{"compound": "BaAu3Si", "space_group": "#107", "system": "Pt_Au (9-fold site), 1 in 15", "method": "r2SCAN", "unit cell dimension a [angstrom]": 4.688, "c lattice constant [angstrom]": 10.23, "average distance from the dopant atom to the nearest neighboring atom [angstrom]": 2.273, "per-atom volume change ΔV/V_0 [%]": -0.614}
{"compound": "LaCo2B2", "space_group": "#139", "lab value": "a = 3.616 Å (298 K)", "method": "r2SCAN", "unit cell dimension a [angstrom]": 3.583, "c lattice constant [angstrom]": 10.26}
{"compound": "Cd2ZnS2Se", "space_group": "#146", "system": "Te_Se (next to 4 Cd), 1 in 4", "method": "r2SCAN", "unit cell dimension a [angstrom]": 7.115, "c lattice constant [angstrom]": 20.35, "⟨d_NN⟩ (dopant site, 4-fold coordination) [angstrom]": 2.750, "per-atom volume change ΔV/V_0 [%]": 1.752}
{"compound": "GaSn7Si6Ge10", "space_group": "#1", "system": "close pair", "method": "r2SCAN", "unit cell dimension a [angstrom]": 10.71, "unit-cell parameter b [angstrom]": 10.71, "c lattice constant [angstrom]": 10.97, "d_min(Ga–Ga) [angstrom]": 2.441}
{"compound": "In2GaSb3", "space_group": "#12", "system": "Cd_Ga, 1 in 4", "method": "PBEsol", "unit cell dimension a [angstrom]": 6.058, "unit-cell parameter b [angstrom]": 5.940, "c lattice constant [angstrom]": 17.49, "⟨d_NN⟩ (dopant site, 8-fold coordination) [angstrom]": 3.095, "per-atom volume change ΔV/V_0 [%]": 1.571}
{"compound": "Zr4FeNi", "space_group": "#97", "method": "r2SCAN", "unit cell dimension a [angstrom]": 6.317, "c lattice constant [angstrom]": 5.584}
{"compound": "PuAl3", "space_group": "#166", "method": "PBEsol", "remark": "not the ground state", "unit cell dimension a [angstrom]": 6.055, "c lattice constant [angstrom]": 21.25}
{"compound": "CaPt4Al6", "space_group": "#187", "method": "r2SCAN", "unit cell dimension a [angstrom]": 7.283, "c lattice constant [angstrom]": 4.006}